Computed values

We ran ωB97X-D3(BJ) on gaseous La(NH2)2⁺ (singlet, cation of: diamidolanthanum) and found that its energy of zero-point vibrations is 1.324 eV, its harmonic wavenumber of the lowest-frequency vibration is 119 cm^-1 and its highest harmonic frequency ω_max is 3580 cm^-1. When interstitial H at the 1/2⟨111⟩ 71° mixed dislocation in Mo (space group Im-3m) (Burgers vector 1/2⟨111⟩, line along ⟨111⟩, glide plane (110), one defect per 8.1 Å of line) is calculated with DFT (PBEsol) (remark: the same calculation in r2SCAN missed its lab check in other metals), the binding energy to the dislocation (positive = attractive) is 0.72 eV. We ran r2SCAN meta-GGA on gallium monoarsenide (GaAs) (space group F-43m, #216) (constant hydrostatic P = 4 GPa, tension ∥ [100], other σij relaxed, σ and ε referenced to the state under P alone) and found that its deformation enthalpy at 15% elongation is 144.7 meV atom⁻¹, its deformation enthalpy at 17.5% elongation is 196.3 meV atom⁻¹, its deformation enthalpy at 20% elongation is 254.3 meV atom⁻¹, its deformation enthalpy at 22.5% elongation is 317.7 meV atom⁻¹, its deformation enthalpy at 25% elongation is 384.7 meV atom⁻¹ and its deformation enthalpy at 27.5% elongation is 454.0 meV atom⁻¹. When the etch step (*N)2(*NH)Si(OH) + HF(g) + H2O(g) → (*N)(*NH)SiF(OH) + *NH + H2O(g) (HF breaking the Si-N back bond (to *N), with H2O as the proton's relay) on β-Si₃N₄(0001) with 6.0 × 10¹⁴ OH/cm² and 6.0 × 10¹⁴ NH/cm² (1.50 nm² supercell) is calculated with HSE06-D3(BJ)//r2SCAN+rVV10 (remark: one edge is a state of the slab's back; the surface is metastable, as it has a lower form), the calculated electronic gap of the starting thin slab model, counting surface states is 5.02 eV, the slab HOMO energy vs. vacuum before the reaction step is -7.26 eV, the vacuum-aligned LUMO level of the starting slab is -2.24 eV, the calculated electronic gap of the thin product slab (surface states included, no gas-phase products present) is 5.01 eV, the highest occupied orbital energy ε_HOMO of the slab relative to E_vac (post-step, any volatile product removed) is -7.05 eV and the vacuum-referenced energy of the slab's lowest unoccupied state after reaction and desorption of any volatile product is -2.04 eV. We ran r2SCAN+rVV10 on isolated Ni atom on a suspended pristine 1H-MoS₂ monolayer (initial adsorption site, periodic layer of 81 atoms per supercell) and found that its HOMO energy referenced to vacuum at the atom-bearing face is -5.76 eV and its LUMO energy relative to the vacuum level on the atom's side is -4.23 eV. When the reaction O-H* + (O)2Hf(NMe2)2* → (O)3Hf(NMe2)* + HNMe2 (later ligand exchange; following O-H* + Hf(NMe2)4 → O-Hf(NMe2)3* + HNMe2 and then O-H* + O-Hf(NMe2)3* → (O)2Hf(NMe2)2* + HNMe2; the grafted Hf is bonded to three O of the surface) on hydroxylated monoclinic HfO2(001), with 7.6 bridging OH per nm² (1.06 nm² cell) is calculated with transition-state theory on ωB97M-V//r2SCAN+rVV10 (remark: r2SCAN+rVV10 missed its lab check on barriers; may be largely strain), the base-10 logarithm of the barrier-crossing rate constant in s⁻¹ at 100 °C is 2.7, the base-10 logarithm of the barrier-crossing rate constant in s⁻¹ at 200 °C is 5.1, the base-10 logarithm of the barrier-crossing rate constant in s⁻¹ at 300 °C is 6.6 and the base-10 logarithm of the barrier-crossing rate constant in s⁻¹ at 400 °C is 7.7. When an O atom (neighbours Ga at 1.88 Å (which has 4 O), Zn at 1.94 Å (4 O), Zn at 2.03 Å (5 O), In at 2.26 Å (5 O)) in non-crystalline In–Ga–Zn oxide with [In]:[Ga]:[Zn] = 1:1:2 (sample 6, generated by quenching, no defect introduced) is calculated with HSE06 ΔSCF on r2SCAN geometries (remark: not checked against measurements; a learned potential made the glass), the O 1s binding energy relative to the average for oxygen in the defect-free film is 0.20 eV. We ran r2SCAN meta-GGA on oxygen interstitial (O_i) in low-density amorphous InGaZnO₄, density 4.75 g/cc (charge -2, as an oxide ion, with O bonded to Ga at 1.99 Å, Zn at 2.02 Å, Zn at 2.10 Å, In at 2.18 Å) (remark: a learned potential made the glass) and found that its ω_max of the defect (harmonic, host fixed) is 491 cm^-1 and its Bader charge of that O is -1.30 e. When interstitial Ta in α-aluminum(III) oxide (space group R-3c, #167) (charge +3, atom: Al with 3 O at 1.76 Å, 2.5 Å from the defect) is calculated with r2SCAN meta-GGA, the ground-state q_Bader(Al) is 2.36 e and the change in Al Bader charge relative to the perfect crystal is -0.15 e. We ran r2SCAN meta-GGA on a Si-for-N substitution in dititanium nitride (Ti₂N) (space group P4₂/mnm, #136) (chemical-potential range limited by precipitation of the pure elements or by vacancies forming spontaneously, without other compounds as competing phases) (remark: not checked against measurements) and found that its Si impurity formation energy in the Ti-rich limit, referenced to bulk Si is 1.10 eV and its Si impurity formation energy in the N-rich limit, referenced to bulk Si is 5.51 eV. We ran HSE06-D3(BJ)//r2SCAN+rVV10 with a CCSD(T) cluster correction on the etch step (*O)SiF3 + MeOH(g) → *OH + SiF3(OCH3)(g) (MeOH breaking the last Si-O back bond; once the site has reacted with 2 HF) on amorphous SiO₂ surface with a coverage of 4.1 OH/nm² (Si site with initial Si-F bond lengths of 1.56, 1.57 and 1.57 Å and Si-O of 1.60 Å, cleavage of the 1.60 Å bond, 1.45 nm² surface cell) (remark: not checked against measurements; one patch of a glass that a learned potential made; one site of one small amorphous model; the surface is metastable, as it has a lower form) and found that its ΔE_ads prior to reaction (< 0 when bound) is -0.65 eV, its overall reaction energy (isolated reactants to isolated products) is 0.34 eV and its energy change on forming the adsorbed products from the separated reactants is -0.31 eV. When perovskite SrTiO3 with 2 La for Sr and 1 Sr vacancy in 8 formula units (lowest arrangement found, stress-free, space group P-4m2, pseudocubic axes a ≤ b ≤ c, single domain at 0 K and fixed strain) is calculated with DFT-LDA (remark: the same calculation in r2SCAN+rVV10 missed its lab check; functionals disagree over twofold along one direction; omits the quantum motion that keeps real SrTiO3 non-polar), the ⟨εs⟩ is 218, the static dielectric constant along a is 204, the static dielectric constant along b is 204 and the c-axis static dielectric constant is 246.